Computed values

According to scattering in proportion to the density of states in r2SCAN with spin-orbit coupling, cubic LiPbRhZr in F-43m (temperature: 300, doping: 20) has a S (n-type, 10²⁰ cm⁻³, 300 K, τ ∝ 1/DOS) of -288 μV K⁻¹ and a S (p = 10²⁰ cm⁻³, T = 300 K, τ⁻¹ ∝ DOS) of 206 μV K⁻¹.

According to scattering in proportion to the density of states in r2SCAN with spin-orbit coupling, rhombohedral Au3Bi2CsRb2 in R-3m (temperature: 300, doping: 20) has a S (n-type, 10²⁰ cm⁻³, 300 K, τ ∝ 1/DOS) of 8 μV K⁻¹ and a S (p = 10²⁰ cm⁻³, T = 300 K, τ⁻¹ ∝ DOS) of 192 μV K⁻¹.

According to scattering in proportion to the density of states in r2SCAN with spin-orbit coupling, CsSn in P42/nmc (temperature: 300, doping: 20) has a S (n-type, 10²⁰ cm⁻³, 300 K, τ ∝ 1/DOS) of -133 μV K⁻¹ and a S (p = 10²⁰ cm⁻³, T = 300 K, τ⁻¹ ∝ DOS) of 208 μV K⁻¹.

According to scattering in proportion to the density of states in r2SCAN, K2CuAlP2 in P42/m (temperature: 300, doping: 20) has a S (n-type, 10²⁰ cm⁻³, 300 K, τ ∝ 1/DOS) of -83 μV K⁻¹ and a S (p = 10²⁰ cm⁻³, T = 300 K, τ⁻¹ ∝ DOS) of 103 μV K⁻¹.

At the scattering in proportion to the density of states in r2SCAN with spin-orbit coupling level, trigonal CaN4SrZn4 in P-3m1 (temperature: 300, doping: 20) shows a S (n-type, 10²⁰ cm⁻³, 300 K, τ ∝ 1/DOS) of -6 μV K⁻¹ and a S (p = 10²⁰ cm⁻³, T = 300 K, τ⁻¹ ∝ DOS) of 108 μV K⁻¹.

At the scattering in proportion to the density of states in r2SCAN with spin-orbit coupling level, monoclinic Cs2PbSn3Sr in P21/m (temperature: 300, doping: 20) shows a S (n-type, 10²⁰ cm⁻³, 300 K, τ ∝ 1/DOS) of -124 μV K⁻¹ and a S (p = 10²⁰ cm⁻³, T = 300 K, τ⁻¹ ∝ DOS) of 144 μV K⁻¹.

At the scattering in proportion to the density of states in r2SCAN with spin-orbit coupling level, LiTiPdGa in F-43m (temperature: 300, doping: 20) shows a S (n-type, 10²⁰ cm⁻³, 300 K, τ ∝ 1/DOS) of -260 μV K⁻¹ and a S (p = 10²⁰ cm⁻³, T = 300 K, τ⁻¹ ∝ DOS) of 257 μV K⁻¹.

According to scattering in proportion to the density of states in r2SCAN with spin-orbit coupling, monoclinic BiCsInSb in C2/m (temperature: 300, doping: 20) has a S (n-type, 10²⁰ cm⁻³, 300 K, τ ∝ 1/DOS) of -67 μV K⁻¹ and a S (p = 10²⁰ cm⁻³, T = 300 K, τ⁻¹ ∝ DOS) of 28 μV K⁻¹.